Simulation summary

Hg2Zn3S5 in Cm, neutral Hg-on-Zn antisite (site 3 of 3), 30-atom cell by PBEsol -> mean outward shift of the defect site's first shell of neighbours 0.173 Å, largest shift of a host atom 0.176 Å
Ga5AlAs6 in R3, neutral Al-on-As antisite (site 3 of 4), 48-atom cell by PBE -> mean outward shift of the defect site's first shell of neighbours 0.019 Å, largest shift of a host atom 0.082 Å
Ba2O6PbTi in Fm-3m, neutral Pb antisite on the Ba site, 30-atom supercell by PBE -> mean outward shift of the defect site's first shell of neighbours 0.012 Å, largest shift of a host atom 0.204 Å
TaNbWP3 in P3m1, neutral P-on-W antisite, 24-atom cell by PBE -> mean outward shift of the defect site's first shell of neighbours -0.006 Å, largest shift of a host atom 0.068 Å
A-type yttria, neutral vacant O site (4-fold site), 30-atom supercell by PBEsol -> mean outward shift of the defect site's first shell of neighbours 0.007 Å, largest shift of a host atom 0.058 Å
hexagonal lithium antimonide, neutral Li antisite on the Sb site, 24-atom supercell by PBEsol -> mean outward shift of the defect site's first shell of neighbours 0.086 Å, largest shift of a host atom 0.165 Å
CNbTa in C2/m, neutral Ta antisite on the Nb site, 24-atom simulation cell, +1.5% equibiaxial strain parallel to (11-20) by PBE -> mean outward shift of the defect site's first shell of neighbours -0.009 Å, largest shift of a host atom 0.011 Å
Ga2Al2N3As in P3m1, neutral As vacancy, 32-atom cell by PBE -> mean outward shift of the defect site's first shell of neighbours -0.289 Å, largest shift of a host atom 0.407 Å
AlGaS3 in R3c, neutral vacant Ga site, 40-atom supercell by PBEsol -> mean outward shift of the defect site's first shell of neighbours 0.020 Å, largest shift of a host atom 0.192 Å
PbCdSe2 in P3m1, neutral Se vacancy (site 2 of 4), 32-atom cell by rev-vdW-DF2 -> mean outward shift of the defect site's first shell of neighbours -0.536 Å, largest shift of a host atom 0.547 Å
ordered Sn0.5Si0.5O2 in C222_1, neutral vacant Sn site, 24-atom supercell by r²SCAN -> mean outward shift of the defect site's first shell of neighbours 0.475 Å, largest shift of a host atom 0.933 Å
GaNbC2 in P63mc, neutral C vacancy (next to 1 Ga and 3 Nb), 32-atom cell by PBE -> mean outward shift of the defect site's first shell of neighbours -0.008 Å, largest shift of a host atom 0.166 Å
N3NaSi2 in Cm, neutral vacant N site (5-fold site), 36-atom supercell by r²SCAN -> mean outward shift of the defect site's first shell of neighbours 0.037 Å, largest shift of a host atom 0.127 Å
ordered SnMoS0.5Se3.5 in P3m1, neutral vacant Se site (site 2 of 7), 36-atom supercell by rev-vdW-DF2 -> mean outward shift of the defect site's first shell of neighbours 0.303 Å, largest shift of a host atom 1.644 Å
ordered Ga0.5Al0.5Sb in Pm, neutral vacant Al site (site 1 of 3), 24-atom supercell by PBEsol -> mean outward shift of the defect site's first shell of neighbours -0.298 Å, largest shift of a host atom 0.374 Å
cubic STO in Pm-3m, neutral vacant O site, 40-atom supercell by r²SCAN -> mean outward shift of the defect site's first shell of neighbours 0.078 Å, largest shift of a host atom 0.105 Å
ordered Ta0.5Nb0.5C in P-3m1, neutral vacant Ta site, 32-atom supercell by PBEsol -> mean outward shift of the defect site's first shell of neighbours 0.075 Å, largest shift of a host atom 0.161 Å
MgCd2ZnS2O2 in Amm2, neutral Cd vacancy, 32-atom cell by PBE (remark: doubtful: the result may have an error that comes from the set-up or the analysis) -> mean outward shift of the defect site's first shell of neighbours 0.263 Å
In3PSb2 in P3m1, neutral In antisite on the Sb site (site 1 of 2), 24-atom supercell by PBE -> mean outward shift of the defect site's first shell of neighbours 0.016 Å, largest shift of a host atom 0.073 Å
HfSb2Sr in R-3m, neutral vacant Sb site, 28-atom supercell by r²SCAN -> mean outward shift of the defect site's first shell of neighbours 0.123 Å, largest shift of a host atom 0.242 Å
Hf2TiSe6 in C2/m, neutral Ti-on-Hf antisite, 27-atom cell by r2SCAN+D3(BJ) -> mean outward shift of the defect site's first shell of neighbours -0.072 Å, largest shift of a host atom 0.074 Å
GeSiW in Amm2, neutral W antisite on the Ge site (next to 2 Ge, 3 Si and 5 W), 24-atom supercell by PBEsol -> mean outward shift of the defect site's first shell of neighbours 0.000 Å, largest shift of a host atom 0.060 Å
Pb2SSe in R-3m, neutral Pb-on-Se antisite, 28-atom cell by PBEsol -> mean outward shift of the defect site's first shell of neighbours 0.035 Å, largest shift of a host atom 0.090 Å
ordered CdSe0.875Te0.125 in P1, neutral vacant Cd site (site 3 of 8), 32-atom supercell by PBE -> mean outward shift of the defect site's first shell of neighbours -0.191 Å, largest shift of a host atom 0.412 Å